First-principles data

Calculations on Si on Hf's site in monoclinic HfO2 [P21/c] (net spin 1 μB at charge +1 and 0 μB at charge 0) with HSE06 hybrid DFT (remark: such energies were too low in their lab check) yield a vertical luminescence energy for conduction-band electron capture, initial defect charge +1 of 3.36 eV.